Simulation summary

hafnon (hafnium silicate), Ti–P complex (Ti_{Hf}–P_{Si}), charge 0, spin 1/2, about C2v symmetry, nucleus: Hf with 8 O at 2.11 to 2.27 Å, 3.71 Å from the atom with the most spin, mean of 2 alike by HSE06 hybrid DFT -> Voronoi spin population of the atom 0.003 electrons, N_d↑ − N_d↓ in the atom's PAW sphere 0.003 electrons
Zn transport along the Σ11 (113)/[1-10] symmetric tilt grain boundary in face-centred cubic Cu by r2SCAN meta-GGA (remark: this method missed its lab check) -> energy of the segregated solute minus that at its most stable site in bulk Cu -0.08 eV
Ge4SeS3 (P-1), K on Ge's site, an ordered alloy, on the 2i site with 3 S neighbours at a mean 2.44 Å by DD-RSH-CAM (remark: this method missed its lab check) -> highest stable charge q 0.00 e, lowest stable charge state -1 e
AlSc (Pm-3m), V_Sc–S complex by r²SCAN+rVV10 on rescaled r²SCAN geometries (remark: not checked against measurements) -> log10 of the vacancy concentration per host atom required to trap 50% of the S at 100 °C -9.4, log10 of the vacancy concentration per host atom required to trap 50% of the S at 400 °C -5.8, log10 of the vacancy concentration per host atom required to trap 50% of the S at 800 °C -4.2